DFT results

CuFeI4 (I-4) was studied in MACE-MPA-0 (machine-learned potential) (remark: not the ground state), where its ΔE_f equals -0.36 eV atom⁻¹.
Within r2SCAN meta-GGA, YScCTe (P-3m1, #164) is found to have a ΔE_f of -1.08 eV atom⁻¹.
Sc8In (I4/mmm) was studied in HSE06 hybrid DFT, where its ΔE_f equals -0.09 eV atom⁻¹.
TaWCN (Pm) was studied in r2SCAN meta-GGA, where its ΔE_f equals -0.70 eV atom⁻¹.
Within DFT (PBEsol), ordered Cd0.125Mg0.875S0.625Se0.375 (P3m1, #156) is found to have a ΔE_f of -1.24 eV atom⁻¹.
ordered Cd0.2Hg0.8S0.8Se0.2 (R3m, #160) was studied in DFT (PBEsol), where its ΔE_f equals -0.27 eV atom⁻¹.
Ta3AuZn2 (P4/mmm) was studied in rVV10, where its ΔE_f equals 0.01 eV atom⁻¹.
Within MACE-MPA-0 (machine-learned potential), InPbO3 (P-31m, #162) is found to have a ΔE_f of -1.26 eV atom⁻¹.
Within r2SCAN meta-GGA, W3Ge (Pm-3n, #223) is found to have a ΔE_f of 0.17 eV atom⁻¹.
InBY4Sb6 (Cm) was studied in vdW-DF-cx (remark: doubtful: it includes the strain energy of another functional's geometry), where its ΔE_f equals -0.25 eV atom⁻¹.
Hf2Sn (I4/mmm, #139) was studied in r2SCAN meta-GGA, where its ΔE_f equals -0.33 eV atom⁻¹.
Within DFT (PBEsol), ordered ZnGaSnSb2.5As0.5 (C2, #5) is found to have a ΔE_f of -0.04 eV atom⁻¹.
Within DFT (PBEsol), RbCsS (P4/nmm) is found to have a ΔE_f of -0.97 eV atom⁻¹.
Ag2AlBSe4 (I-4, #82) was studied in PET-OMAD-S (machine-learned potential), where its ΔE_f equals -0.31 eV atom⁻¹.
Within DFT-LDA, Ir2ZnGe (P4/mmm) is found to have a ΔE_f of -0.24 eV atom⁻¹.
SrAu3 (R-3m, #166) was studied in vdW-DF-cx, where its ΔE_f equals -0.50 eV atom⁻¹.